| Compound | Symmetry | Theory | E$_f$ [eV atom⁻¹] |
|---|---|---|---|
| paraelectric SrBi$_2$Ta$_2$O$_9$ | I4/mmm | DFT (r2SCAN) | -2.58 |
| Zr$_6$Ga$_2$O | Fm$\bar{3}$m | DFT (r2SCAN) | -0.88 |